Calculated properties

Ba₄IPt₂ (space group R-3m) by r2SCAN+rVV10 => λ_dip (reflectance) 460 nm, reflectance at the dip minimum 12 %